Q: What does ωB97M-V//ωB97X-D3(BJ) give for gaseous Se(NH2)2 (name: diamidoselenium) (remark: not checked against measurements; the ion is at best metastable)?
A: The vertical detachment energy of the anion is 1.43 eV.

Q: What does B2GP-PLYP-D3(BJ)//ωB97X-D3(BJ) give for gaseous RuF3(OH) (name: trifluoro(hydroxo)ruthenium) (remark: not checked against measurements)?
A: The vertical detachment energy of the anion is 4.08 eV.

Task: estimate the ωB97M-V//ωB97X-D3(BJ) result for gaseous SiH3(Me-amd) (name: (N,N'-dimethylacetamidinato)silane) (remark: not checked against measurements; the ion is at best metastable).
Answer: vertical detachment energy of the anion 0.72 eV

Task: estimate the PBE0-D3(BJ)//ωB97X-D3(BJ) result for gaseous Sn(allyl)Cl3 (name: (allyl)trichlorotin) (remark: not checked against measurements; not a one-electron transition, so may not be a spectrum's first strong band).
Answer: negative-ion vertical detachment energy (ion made up of loosely held fragments) 4.29 eV

Q: What does ωB97M-V//ωB97X-D3(BJ) give for gaseous Mo(PMe3) (name: (trimethylphosphine)molybdenum) (remark: not checked against measurements)?
A: The vertical detachment energy of the anion is 0.22 eV.

Task: estimate the PBE0-D3(BJ)//ωB97X-D3(BJ) result for gaseous NiO2 (name: nickel dioxide) (remark: not checked against measurements; the double hybrid and the other functionals disagree; a ground state's spin is unsure).
Answer: vertical detachment energy of the anion 3.20 eV

Task: estimate the B2GP-PLYP-D3(BJ)//ωB97X-D3(BJ) result for gaseous OsF (name: osmium monofluoride) (remark: not checked against measurements).
Answer: vertical detachment energy of the anion 2.16 eV

Task: estimate the ωB97M-V//ωB97X-D3(BJ) result for gaseous AsO2H (name: hydridodioxoarsenic) (remark: not checked against measurements; spin-contaminated).
Answer: vertical detachment energy of the anion 2.99 eV

Task: estimate the r²SCAN-D4//ωB97X-D3(BJ) result for gaseous RuF2(CO)2 (name: dicarbonyldifluororuthenium) (remark: not checked against measurements).
Answer: vertical detachment energy of the anion 4.25 eV

Q: What does B2GP-PLYP-D3(BJ)//ωB97X-D3(BJ) give for gaseous CoCp(NH3) (name: ammine(cyclopentadienyl)cobalt) (remark: not checked against measurements; a structure keeps a stray imaginary mode; the ion is at best metastable)?
A: The negative-ion vertical detachment energy (ion made up of loosely held fragments) is 1.17 eV.

Q: What does PBE0-D3(BJ)//ωB97X-D3(BJ) give for gaseous Ir(C5Me5)(C2H4)2 (name: bis(ethylene)(pentamethylcyclopentadienyl)iridium) (remark: not checked against measurements; more diffuse functions might bind the anion more; the ion is at best metastable)?
A: The vertical detachment energy of the anion is 0.19 eV.

Task: estimate the CCSD(T)//ωB97X-D3(BJ) result for gaseous Pt(OH)2 (name: dihydroxoplatinum) (remark: not checked against measurements).
Answer: vertical detachment energy of the anion 2.90 eV

Q: What does r²SCAN-D4//ωB97X-D3(BJ) give for gaseous BH3(thf) (name: trihydrido(tetrahydrofuran)boron) (remark: not checked against measurements; the ion is at best metastable)?
A: The negative-ion vertical detachment energy (ion made up of loosely held fragments) is 0.58 eV.

Q: What does ωB97M-V//ωB97X-D3(BJ) give for gaseous BH(OH2) (name: aquahydridoboron) (remark: not checked against measurements; more diffuse functions might bind the anion more)?
A: The negative-ion vertical detachment energy (ion made up of loosely held fragments) is 0.04 eV.

Q: What does CCSD(T)//ωB97X-D3(BJ) give for gaseous CrOCl3 (name: trichlorooxochromium) (remark: not checked against measurements; a large triples correction; spin-contaminated)?
A: The vertical detachment energy of the anion is 4.66 eV.

Task: estimate the ωB97M-V//ωB97X-D3(BJ) result for gaseous ZnHI (name: hydridoiodozinc) (remark: not checked against measurements; probably a little low, as the bonds to iodine come out too short).
Answer: vertical detachment energy of the anion 1.50 eV